| formula | space group | functional | K_0 [GPa] |
|---|---|---|---|
| SnPb3O6 | R3 | optPBE-vdW | 49 |